compound	symmetry	case	method	remark	result	experiment
Li2FeF4	P4122, #91	-	r²SCAN	-	maximum spin magnetic moment on a single atom 3.710 μ_B	-
TaMo3S5Se3	P3m1	+3% biaxial strain in the (0001) plane, other dimensions held	r2SCAN+D3(BJ)	doubtful	maximum spin magnetic moment on a single atom 0.461 μ_B	-
Na2CoSnO4	C2/m	+2% biaxial strain in the (001) plane	PBEsol+U	-	maximum spin magnetic moment on a single atom 2.764 μ_B	-
Co10BGe6	P-31m, #162	-	PBE	-	maximum spin magnetic moment on a single atom 0.640 μ_B	-
CuNi2O4	Fd-3m, #227	-	revTPSS	-	maximum spin magnetic moment on a single atom 0.539 μ_B	-
TiMo2ReS8	P3m1, #156	-	PBE+D3(BJ)	-	maximum spin magnetic moment on a single atom 0.446 μ_B	-
Ba2SrCo3O6	P6322, #182	-	PBE+U	-	maximum spin magnetic moment on a single atom 2.500 μ_B	-
Cs3MnF7	P4/mbm, #127	-	PBE+U	-	maximum spin magnetic moment on a single atom 2.970 μ_B	-
PbFe2O4	Cc, #9	under +0.75% shear between [010] and [001]	PBE	-	maximum spin magnetic moment on a single atom 3.526 μ_B; strain energy 0.040 meV per atom; shearing stress 0.102 GPa	-
EuFe4Ge2	P42/mnm	-	PBE+U	-	maximum spin magnetic moment on a single atom 6.740 μ_B	-
NiBr3	R-3	-	r²SCAN	-	maximum spin magnetic moment on a single atom 0.958 μ_B	-
perovskite LuCrO3	-	-	PBEsol	not the ground state	maximum spin magnetic moment on a single atom 2.312 μ_B	ordered moment 2.51 μB (for Cr, 4.2 K)
3R-LiTiS2	R-3m, #166	-	WC	doubtful	maximum spin magnetic moment on a single atom 0.000 μ_B	-
MnPt2Pd9	P-3m1, #164	cell parameters taken from MnPt2Ni9	PBEsol	-	maximum spin magnetic moment on a single atom 3.282 μ_B	-
LiSnV2F9	C2/c, #15	-	r²SCAN	-	maximum spin magnetic moment on a single atom 1.940 μ_B	-
Sr5Cr3O10	I4/mmm, #139	-	r²SCAN	-	maximum spin magnetic moment on a single atom 3.420 μ_B	-
EuSrSe2	P4/mmm, #123	-	PBE+U	-	maximum spin magnetic moment on a single atom 6.740 μ_B	-
Li2MnSnO4	Imma, #74	-	PBE+U	-	maximum spin magnetic moment on a single atom 4.590 μ_B	-
KCrP2O7	C2, #5	-	PBE	-	maximum spin magnetic moment on a single atom 3.078 μ_B	-
CoCl2	-	two-dimensional structure, +1.2% in-plane biaxial strain	PBEsol	-	maximum spin magnetic moment on a single atom 2.529 μ_B	-
MnMg2S3	I-4m2	-	PBEsol	-	maximum spin magnetic moment on a single atom 3.810 μ_B	-
LuGdO3	P3m1, #156	cell parameters taken from LaGdO3	r²SCAN	-	maximum spin magnetic moment on a single atom 6.754 μ_B	-
SrPbRu2O6	Pmma, #51	Pmma ordering, 33% unlike pairs	HSE06	-	maximum spin magnetic moment on a single atom 1.168 μ_B	-
TaV2O6	P42nm	-	r²SCAN	-	maximum spin magnetic moment on a single atom 1.720 μ_B	-